DFT results

Mo substituting for Cu at the coincidence interface of Al-terminated θ-CuAl2(001) with O-terminated α-quartz SiO2(0001), most stable site, one solute atom per 1.08 nm², matched at 3:5 surface cells, rotated by 15°, SiO2 strained by 3.5% and -0.4% by r²SCAN (remark: an idealized interface, with no sites tried inside the SiO2; the partner has distorted) => shortest Mo-Al distance from the solute 2.49 Å, shortest Mo-Cu distance from the solute 2.68 Å, Bader charge of the Mo solute -2.66 e, Hirshfeld magnetic moment of the Mo solute 0.00 μB, Voronoi volume of the Mo solute 14.9 Å³
Al-site Mo at the symmetric tilt grain boundary with (112) boundary plane and [11̄0] tilt axis in θ-CuAl₂, lowest-energy site, one solute atom per 0.83 nm² by r²SCAN => shortest Mo-Al distance from the solute 2.66 Å, shortest Mo-Cu distance from the solute 2.77 Å, Hirshfeld magnetic moment of the Mo solute 0.00 μB, Voronoi volume of the Mo solute 15.5 Å³